{"compound": "a-SiO₂ slab with 4.1 surface OH per nm²", "system": "reaction C4H11O3Si* + H* → Si(nBu)(OH)3 at a full inhibitor layer of butyltrihydroxysilane (bound by Si(nBu)(OH)3 + H* → SiC4H11O2* + H2O; 2.8 per nm²), in-plane cell area 1.45 nm²", "method": "transition-state theory on HSE06-D3(BJ)//r²SCAN+rVV10", "remark": "r2SCAN+rVV10 missed its lab check on layers' densities and losses; a higher saddle may lie on the way; one patch of a glass that a learned potential made; the saddle covers only part of the step; the slab has a lower form", "log10 of the net rate per site in s⁻¹ at 150 °C, ignoring competing reactions": -15.1, "log10 of the net rate per site in s⁻¹ at 250 °C, ignoring competing reactions": -8.2, "log10 of the net rate per site in s⁻¹ at 350 °C, ignoring competing reactions": -3.6, "log10 of the net rate per site in s⁻¹ at 450 °C, ignoring competing reactions": -0.3}
{"compound": "NH₂/NH-terminated amorphous Si₃N₄ (4.3 NH₂/nm², 4.3 NH/nm²)", "system": "reaction N-H* + HfCl4 → N-HfCl3* + HCl at a full inhibitor layer of acetylacetone (enol) (bound by Hacac + NH2* → C5H7O2* + NH3; 3.4 per nm²), 1.16 nm² slab cell, gas phase at 10 Pa", "method": "transition-state theory on HSE06-D3(BJ)//r²SCAN+rVV10", "remark": "not checked against measurements; an unconfirmed saddle; its edge-sharing tetrahedra may be unusually reactive; one patch of a glass that a learned potential made; the slab has a lower form; with estimated vibrations", "log10 of the net rate per site in s⁻¹ at 150 °C, ignoring competing reactions": -22.0, "log10 of the net rate per site in s⁻¹ at 250 °C, ignoring competing reactions": -15.9, "log10 of the net rate per site in s⁻¹ at 350 °C, ignoring competing reactions": -13.5}
{"compound": "pristine Ru(0001)", "system": "reaction SiH(NMe2)3 → Si(NMe2)3* + H* (SiH(NMe2)3 = tris(dimethylamino)silane) at a full inhibitor layer of (dimethylamino)trimethylsilane (bound by SiMe3(NMe2) → SiC5H14N* + ½ H2; 1.9 per nm²), less one molecule per cell,, 1.57 nm² slab cell, gas phase at 10 Pa", "method": "transition-state theory on r²SCAN+rVV10", "remark": "not checked against measurements; assumes that the H is carried off; with estimated vibrations", "log10 of the net rate per site in s⁻¹ at 150 °C, ignoring competing reactions": 4.3, "log10 of the net rate per site in s⁻¹ at 250 °C, ignoring competing reactions": 4.3, "log10 of the net rate per site in s⁻¹ at 350 °C, ignoring competing reactions": 4.2}